Calculated properties

compound	space group	theory	density of states N(E) averaged over approximately E_F ± 0.4 eV [states/eV per atom]
Ir2CoRuSi8	P2/m	LAK	0.384